DFT results

ScCo₂Pt in #139 by DFT (r2SCAN) => ΔEf -0.39 eV per atom
Ca₃RuO₅ in #4 by DFT (r2SCAN) (remark: the magnetic order is undecided) => maximum local magnetic moment 1.09 μ_B, magnetization 0.19 T, energy gain of the FM state over the most stable alternative spin configuration 1 meV per magnetic atom
Y₆O₈(O₂) in #12 by DFT (r2SCAN) => calculated Eg 4.40 eV
CuIr₂O₅ in #7 by DFT (r2SCAN) => calculated Eg 0.00 eV
Fe₂TiSb in #225 by DFT (r2SCAN) => maximum local magnetic moment 1.72 μ_B, magnetization 0.00 T, modulus of the electron spin polarization P(EF) 0.00 %
FeTaO₄ in #14 by r2SCAN+U+rVV10 => magnetization M 0.00 μ_B/atom
ZrTi₂S₆ in #162 by rev-vdW-DF2 => magnetization M 0.00 μ_B/atom
SnW₂Se₆ in #12 by r2SCAN+rVV10 => crystallographic density Dx 7.65 g/cm3, E_hull (compound itself excluded from the hull) 108 meV/atom, E_coh per atom 4.50 eV per atom, electronic density of states at the Fermi level N(EF) 0.29 per eV per atom
Y₂Sc₃Ni₃ in #57 by DFT (r2SCAN) (remark: the magnetic order is undecided) => magnetization M 0.08 μ_B/atom
Mg₆Sb₃P in #206 by hybrid DFT (HSE06) => calculated Eg 1.58 eV
Ti₄Mn in #167 by DFT (r2SCAN) => maximum local magnetic moment 3.50 μ_B, magnetization 0.12 T, modulus of the electron spin polarization P(EF) 11 %, energy gain of the FM state over the most stable alternative spin configuration 113 meV per magnetic atom
Sc₂SbAs in #166 by DFT (r2SCAN) => mean atomic volume 22.9 A^3/atom